First-principles data

With DFT (r2SCAN), we obtain for a (10-10)-oriented surface of Sc3PtGa2Al3 [P-62m] (d_slab = 17.3 Å) a mean distance to the nearest neighbour of 2.662 Å, a distance between the film's outermost nuclei of 16.17 Å and a shortest distance between two atoms of 2.566 Å. Calculations on a (100)-oriented surface of Y2InSn2 [P4/mbm] (d_slab = 11.6 Å) with DFT (r2SCAN) yield a mean distance to the nearest neighbour of 2.995 Å, a distance between the film's outermost nuclei of 10.02 Å and a shortest distance between two atoms of 2.870 Å. With DFT-PBEsol, we obtain for a slab cut parallel to the (010) plane of Pt5In (about 12 Å thick, with nickel in place of the outermost platinum) a mean distance to the nearest neighbour of 2.634 Å, a height between the outermost atoms of 9.316 Å and a distance from a replaced site to the nearest atom of the rest of the film of 2.538 Å. With DFT (r2SCAN), we obtain for a (100)-oriented surface of Sc2ZrIn [I4/mmm] (d_slab = 8.8 Å) a mean distance to the nearest neighbour of 3.048 Å, a distance between the film's outermost nuclei of 6.575 Å and a shortest distance between two atoms of 3.007 Å. With DFT (r2SCAN), we obtain for a (11-20)-oriented surface of HfPo [P63/mmc] (d_slab = 3.7 Å) a mean distance to the nearest neighbour of 3.042 Å, a distance between the film's outermost nuclei of 3.035 Å and a shortest distance between two atoms of 3.042 Å. Calculations on a (110)-oriented surface of WMo2Co2 [I4mm] (d_slab = 10.9 Å) with DFT (r2SCAN) yield a mean distance to the nearest neighbour of 2.528 Å, a distance between the film's outermost nuclei of 8.835 Å and a shortest distance between two atoms of 2.425 Å. Calculations on a (001) film of CaZnSn (about 8 Å thick (on the ordered crystal's own axes), with La for the outermost Ca) with DFT-PBEsol yield a mean distance to the nearest neighbour of 2.825 Å, a height between the outermost atoms of 7.401 Å and a distance from a replaced site to the nearest atom of the rest of the film of 3.051 Å. Calculations on a (10-10)-oriented surface of C14 CeOs2 [P63/mmc] (d_slab = 9.2 Å) with DFT (r2SCAN) yield a mean distance to the nearest neighbour of 2.710 Å, a distance between the film's outermost nuclei of 7.929 Å and a shortest distance between two atoms of 2.472 Å. Calculations on a (11-20)-oriented surface of HgGa4P4Se [R3m] (d_slab = 7.8 Å) with hybrid DFT (HSE06) yield a mean distance to the nearest neighbour of 2.356 Å, a distance between the film's outermost nuclei of 6.918 Å and a shortest distance between two atoms of 2.322 Å. Calculations on a two-dimensional (2D) nanosheet of Hf2ZrTiSe8 [C2/m] (1 monolayer) with HSE06+D3 yield a mean distance to the nearest neighbour of 2.610 Å, a height between the outermost atoms of 3.158 Å, a lattice constant a of 7.413 Å and a lattice constant b of 12.84 Å. Calculations on the (101) surface of Y5RuCu4 [P4/mmm] (10.0 Å film) with DFT (r2SCAN) yield a mean distance to the nearest neighbour of 2.824 Å, a distance between the film's outermost nuclei of 9.104 Å and a shortest distance between two atoms of 2.622 Å. With DFT (r2SCAN), we obtain for the (11-20) surface of La2AuZnSi2 [P-6m2] (8.5 Å film) a mean distance to the nearest neighbour of 2.663 Å, a distance between the film's outermost nuclei of 6.608 Å and a shortest distance between two atoms of 2.379 Å. Calculations on a (110)-oriented surface of ordered HgSe0.5Te0.5 [I-42d] (d_slab = 9.0 Å) with DFT (r2SCAN) yield a mean distance to the nearest neighbour of 2.658 Å, a distance between the film's outermost nuclei of 7.415 Å and a shortest distance between two atoms of 2.607 Å. Calculations on the (100) surface of W2IrRh [I4/mmm] (3.9 Å film) with DFT (r2SCAN) yield a mean distance to the nearest neighbour of 2.590 Å, a distance between the film's outermost nuclei of 2.158 Å and a shortest distance between two atoms of 2.574 Å. Calculations on a (10-10)-oriented surface of Ga3Al2SbN3As3 [P31m] (d_slab = 5.1 Å) with DFT (r2SCAN) yield a mean distance to the nearest neighbour of 2.078 Å, a distance between the film's outermost nuclei of 4.782 Å and a shortest distance between two atoms of 1.809 Å. Calculations on the (311) surface of L12 NbRu3 [Pm-3m] (5.8 Å film) with DFT (r2SCAN) yield a mean distance to the nearest neighbour of 2.606 Å, a distance between the film's outermost nuclei of 4.420 Å and a shortest distance between two atoms of 2.563 Å. Calculations on a (11-20)-oriented surface of BaSrPt2Ga2 [P-3m1] (d_slab = 4.4 Å) with DFT (r2SCAN) yield a mean distance to the nearest neighbour of 2.706 Å, a distance between the film's outermost nuclei of 2.943 Å and a shortest distance between two atoms of 2.456 Å. With DFT (r2SCAN), we obtain for a (100)-oriented surface of LaIr2B2C [I4/mmm] (d_slab = 7.7 Å) a mean distance to the nearest neighbour of 1.920 Å, a distance between the film's outermost nuclei of 5.849 Å and a shortest distance between two atoms of 1.471 Å. With DFT (r2SCAN), we obtain for a (100)-oriented surface of YNbSi [P4/nmm] (d_slab = 9.9 Å) a mean distance to the nearest neighbour of 2.760 Å, a distance between the film's outermost nuclei of 8.041 Å and a shortest distance between two atoms of 2.633 Å. With DFT (r2SCAN), we obtain for a (001)-oriented surface of Pd3AuCu [C2/c] (d_slab = 4.5 Å) a mean distance to the nearest neighbour of 2.670 Å, a distance between the film's outermost nuclei of 2.436 Å and a shortest distance between two atoms of 2.641 Å. Calculations on the (100) surface of CoPd5 [Cmmm] (5.7 Å film) with DFT-PBEsol yield a mean distance to the nearest neighbour of 2.617 Å, a distance between the film's outermost nuclei of 3.906 Å and a shortest distance between two atoms of 2.551 Å. Calculations on a (100)-oriented surface of MnFeSi2 [P21] (d_slab = 4.4 Å) with DFT-PBEsol yield a mean distance to the nearest neighbour of 2.309 Å, a distance between the film's outermost nuclei of 2.975 Å and a shortest distance between two atoms of 2.283 Å. With DFT-PBEsol, we obtain for a slab cut parallel to the (100) plane of CaAu2In2 (ca. 9 Å thick, in the ordered crystal's own setting, outermost In sites occupied by Sn) a mean distance to the nearest neighbour of 2.811 Å, a height between the outermost atoms of 6.949 Å and a distance from a replaced site to the nearest atom of the rest of the film of 2.770 Å. Calculations on a (11-20)-oriented surface of NaZr2AsTe2 [R-3m] (d_slab = 5.9 Å) with DFT (r2SCAN) yield a mean distance to the nearest neighbour of 2.747 Å, a distance between the film's outermost nuclei of 4.622 Å and a shortest distance between two atoms of 2.560 Å. With DFT-PBEsol, we obtain for a slab cut parallel to the (101) plane of Mg3Zr4 (approx. thickness: 9 Å, orientation: {771} (parent cubic basis), substitution: Cd for outermost Mg) a mean distance to the nearest neighbour of 2.939 Å, a height between the outermost atoms of 8.179 Å and a distance from a replaced site to the nearest atom of the rest of the film of 2.920 Å. Calculations on a (110)-oriented surface of Fe4Co3Pd [I41/amd] (d_slab = 4.1 Å) with DFT-PBEsol yield a mean distance to the nearest neighbour of 2.358 Å, a distance between the film's outermost nuclei of 2.127 Å and a shortest distance between two atoms of 2.329 Å. With DFT (r2SCAN), we obtain for a (110)-oriented surface of NbWO4 [I41md] (d_slab = 9.8 Å) a mean distance to the nearest neighbour of 1.944 Å, a distance between the film's outermost nuclei of 10.05 Å and a shortest distance between two atoms of 1.874 Å. With hybrid DFT (HSE06), we obtain for a (11-20)-oriented surface of ordered Cd0.25Zn0.75S [R3m] (d_slab = 5.8 Å) a mean distance to the nearest neighbour of 2.311 Å, a distance between the film's outermost nuclei of 4.456 Å and a shortest distance between two atoms of 2.251 Å. Calculations on a two-dimensional (2D) nanosheet of Cu2TeCl6 [R-3] (2-layer slab) with HSE06+D3 yield a mean distance to the nearest neighbour of 2.283 Å, a height between the outermost atoms of 9.149 Å and a mean spacing of the layers of 6.142 Å. With DFT (r2SCAN), we obtain for a (110)-oriented surface of CsCl-type LaTl [Pm-3m] (d_slab = 5.5 Å) a mean distance to the nearest neighbour of 3.450 Å, a distance between the film's outermost nuclei of 3.154 Å and a shortest distance between two atoms of 3.450 Å. With DFT (r2SCAN), we obtain for a (010)-oriented surface of Pd5Au4Ag2 [P-1] (d_slab = 9.6 Å) a mean distance to the nearest neighbour of 2.758 Å, a distance between the film's outermost nuclei of 8.922 Å and a shortest distance between two atoms of 2.699 Å. Calculations on a (100)-oriented surface of BaVNiAs2 [I-4m2] (d_slab = 4.0 Å) with DFT-PBEsol yield a mean distance to the nearest neighbour of 2.504 Å, a distance between the film's outermost nuclei of 4.712 Å and a shortest distance between two atoms of 2.318 Å.